## Hf₆FeAs₂ (space group No. 189)
r²SCAN+rVV10 results
formation energy from the elements: -0.65 eV/atom

## TiCo₆P₄ (space group No. 187), Cl replacing P (Cl(P)) (6-fold site), substitution level 1/12
HSE06 results
substitution energy: 3.35 eV

## SrAu₃ (space group No. 166), (112̄0) surface plane, 11.7 Å thick
WC results
mean density of states in a window of roughly ±0.2 eV centred on EF: 0.351 states/eV per atom

## NbCoTe₂ (space group No. 156), 2D slab, 1 monolayer
HSE06+D3(BJ) results
calculated band gap: 0.97 eV

## Ir₄NbSn₇ (space group No. 38), intermediate pair configuration
PBEsol results
mean density of states in a window of roughly ±0.4 eV centred on EF: 0.392 states/eV per atom

## MoAl2 (space group Cmcm)
PBEsol results
volume per atom: 14.9 Å3/atom

## ScTiN (space group No. 62), neutral antisite Sc on the Ti sublattice (Sc(Ti)), 24 atoms per supercell, pure elements as reference
r²SCAN+rVV10 results
E_form: 0.08 eV

## La₂Pd₄GaAl₃ (space group No. 21)
r2SCAN results
a-axis lattice constant: 6.083 Å
b-axis length: 6.475 Å
cell length c: 9.997 Å

## BaCa₃Pd (space group No. 221), neutral B interstitial (Bᵢ), 40 atoms per supercell, pure elements as reference
r²SCAN+SOC results
remark: doubtful: it includes the strain energy of another functional's geometry
E_form: 1.46 eV

## Ca₃Ir₂B (space group No. 15)
PBEsol results
formation energy from the elements: -0.38 eV/atom

## Mn₃CuAl₄ (space group No. 123), neutral vacancy on the Al sublattice (V(Al)) (next to 4 Al, 4 Cu and 4 Mn), 32-atom host supercell
PBEsol+DMFT results
maximum long-time d-shell magnetic moment in the paramagnetic phase: 2.759 Bohr magnetons
largest equal-time local magnetic moment of any d shell: 3.098 Bohr magnetons

## Pd₃S₄ (space group No. 227)
r2SCAN results
mean density of states in a window of roughly ±0.4 eV centred on EF: 0.417 states/eV per atom